DFT results

crystal  symmetry  case  method  remark  result
AlBiO₃  C2/m  -1% biaxial strain in the (001) plane  HSE06  -  calculated direct band gap 4.154 eV; strain energy Es 1.304 meV/atom; average in-plane stress (tensile positive) -1.666 GPa
KRhS₂  P3̄m1  -  PBEsol  -  direction-averaged hole mass mh (harmonic mean) 1.258 m0; VRH shear modulus G 37.61 GPa; polycrystalline Young's modulus (Hill) 96.13 GPa; elastic stiffness c11 140.7 GPa; elastic stiffness c12 53.35 GPa
B₅N₄P  I4̄  -  LDA  -  E_form -1.02 eV per atom
AsF₄Fr₂H₂K  I4/mmm  -  r2SCAN  -  lowest zone-center optical phonon frequency (negative if imaginary) -257.4 1/cm; ε∞ (isotropic average) 3.126; direction-averaged n(0) 1.768; optical birefringence (extraordinary minus ordinary) 0.263
LiO (dilithium peroxide)  C2/m  -3.6% uniaxial strain along [010]  LDA  -  strain energy Es 3.375 meV/atom; applied uniaxial stress (σ > 0 for tension) -3.258 GPa
Al₄GePr₂SiZn₂  Amm2  -  HSE06  -  calculated energy gap 0.00 eV
CaCeLaZn  I4/mmm  -  PBEsol  -  total magnetic moment per atom 0.30 μB per atom
GeSiTa₂Ti₂  P4mm  +0.75% shear strain between [110] and [001]  PBEsol  without LO-TO splitting  maximum zone-center phonon frequency (no LO-TO splitting) 419 1/cm